First-principles data

compound	space group	case	functional	remark	result
YAuPb intermetallic	P63/mmc	-	HSE06	-	E_form -0.63 eV atom⁻¹
Mo5Co intermetallic	C2/m	-	PBEsol	without LO-TO splitting	maximum zone-center phonon frequency (no LO-TO splitting) 255 cm-1
Cr1 H4 I2 O2	Pmna	at 2.5 GPa	PBEsol+DMFT	-	largest long-lived d-shell local moment in the paramagnetic state 3.940 Bohr magnetons; maximum instantaneous local moment of a d shell 3.993 Bohr magnetons
CoAuCu4	Pmmm	-	PET-OMat-S (machine-learned potential)	-	E_form 0.09 eV atom⁻¹
CaLaIrNi intermetallic	Amm2	-	vdW-DF-cx	-	calculated electronic band gap 0.00 eV
MgLi2SiSe4	I-42m	-	LDA	-	electron effective mass m* 0.21 m_e
MoCo2Cu intermetallic	I4/mmm	-	HSE06	-	wavenumber of the lowest-lying optical phonon at the Brillouin zone centre (negative if imaginary) 155.7 cm-1
LaAuZn intermetallic	Pnma	-	PET-OMAD-S (machine-learned potential)	doubtful: it relaxed to a cell whose proportions differ from the given one's by over 8%	Θ_D (elastic) 152.0 K
Cu1 O6 Sr1 Te1	P-31m	-	BEEF-vdW	-	E_form -1.09 eV atom⁻¹
mercury vanadium sulfide (HgVS2)	Pmc21	spins ferromagnetic	rVV10	-	total magnetic moment per atom 0.15 μ_B/atom
strontium barium niobium oxide (SrBaNb2O6)	P4/mmm	-	r2SCAN	-	electronic density of states near the Fermi level (within about 0.2 eV) 0.259 states/eV per atom
C6H12S2	P-1	-	r2SCAN+D3(BJ)	-	calculated electronic band gap 2.46 eV
MnFe4Pd2Ni intermetallic	P4/mmm	-	PBEsol	-	electronic density of states near the Fermi level (within about 0.2 eV) 0.844 states/eV per atom; spin polarisation near the Fermi level -11.78 %; maximum local spin moment 2.922 Bohr magnetons
BaLaPd2As2	P-3m1	-	MS-PBEl	-	E_form -1.17 eV atom⁻¹
Ru3Ni intermetallic	P4/mmm	-	r2SCAN	-	wavenumber of the lowest-lying optical phonon at the Brillouin zone centre (negative if imaginary) 142.7 cm-1
Ti2Ru intermetallic	P-3m1	-	HSE06	-	E_form -0.65 eV atom⁻¹